ordered SnS₁.₅Se₀.₅, zirconium substituting for tin (Zr_{Sn}) (next to 5 S and 1 Se) in a sheet, substituted fraction x = 1/12 by HSE06@PBE → electron affinity 5.15 eV
GeSe (germanium selenide), 2D sheet by GGA-PBE → electron affinity 3.38 eV
15R-ZnS (R3m), (11-20) surface, 5.7 Å film by GGA-PBEsol → electron affinity 3.48 eV; vs expt.: ZnS (phase not stated): electron affinity 3.9 eV (300 K)
Zn3SSeTe (Cm), (010) surface, 6.1 Å film by HSE06@PBE → electron affinity 3.36 eV
GeSb₂Te₄ (GST124) (R3m), 2D sheet, 2-layer by RPBE (remark: doubtful) → electron affinity 4.82 eV
ordered Sc₀.₈In₀.₂N(010) slab (Immm), 6.8 Å thick by HSE → electron affinity 2.52 eV
BiSb3Te6, sheet by SCAN → electron affinity 4.31 eV
BiNa₃O₄(100) slab (I-42m), 13.1 Å thick by HSE06@PBE → electron affinity 4.80 eV
1T-SnSSe, 2D sheet, 3-layer by r2SCAN+D3(BJ) (remark: doubtful) → electron affinity 5.75 eV
ordered TaW₀.₅Mo₀.₅N₂(010) slab (Cm), 6.1 Å thick by BLYP → electron affinity 3.20 eV
pyrite-type platinum diantimonide(001) slab, 6.5 Å thick by GGA-PBEsol → electron affinity 4.46 eV
ordered Ga₀.₅Al₀.₅N(11-20) slab (P3m1), 9.4 Å thick by GGA-PBE (remark: doubtful: the cell isn't fully relaxed) → electron affinity 3.61 eV
Ga2AsP (Cm), (010) surface, 11.7 Å film by GGA-PBEsol → electron affinity 3.99 eV
2H-silicon carbide(10-10) slab, film thickness: 16.1 Å, termination: H by GGA-PBEsol → electron affinity 2.50 eV
Al₂Ga₂GeO₈(001) slab (C2/m), 7.6 Å thick by r²SCAN → electron affinity 4.98 eV
ordered Hg₀.₄Zn₀.₆S₀.₈Se₀.₂(11-20) slab (R3m), 7.9 Å thick by r²SCAN → electron affinity 4.32 eV